Simulation summary

Calculations on Ag1 Al1 Cd2 Te4 (space group I-42m) with r2SCAN+rVV10 yield a D_calc of 5.58 g/cc, an energy relative to competing phases of 1 meV per atom and a cohesive energy of 2.91 eV/atom.
With DFT-r2SCAN, we obtain for Li1 Na1 S1 (space group P4/nmm) (without spin polarization) a D_calc of 1.97 g/cc and a cohesive energy of 3.27 eV/atom.
Calculations on Ge4 Sc5 (space group Pnma) with r2SCAN+rVV10 yield a D_calc of 4.85 g/cc, an energy relative to competing phases of -7 meV per atom, a cohesive energy of 5.10 eV/atom and a N(EF) of 0.45 per eV per atom.
Calculations on D0a TaNi3 with DFT-r2SCAN yield a D_calc of 12.36 g/cc, an energy relative to competing phases of -68 meV per atom, a cohesive energy of 5.82 eV/atom and a N(EF) of 0.59 per eV per atom.
Calculations on Cs3AcF6 (space group P21/c) with DFT-r2SCAN yield a D_calc of 4.66 g/cc, an energy relative to competing phases of 50 meV per atom and a cohesive energy of 4.59 eV/atom.
Calculations on CaPtSi (space group P213) with DFT-r2SCAN yield a D_calc of 6.85 g/cc, an energy relative to competing phases of -34 meV per atom, a cohesive energy of 5.22 eV/atom and a N(EF) of 0.18 per eV per atom.
With r2SCAN+rVV10, we obtain for Cd1 Hg1 Se2 (space group P-4m2) a D_calc of 6.81 g/cc, an energy relative to competing phases of 17 meV per atom and a cohesive energy of 2.34 eV/atom.
Calculations on Ga1 In2 N3 (space group Cmc21) with DFT-r2SCAN yield a D_calc of 6.74 g/cc, an energy relative to competing phases of 13 meV per atom and a cohesive energy of 3.94 eV/atom.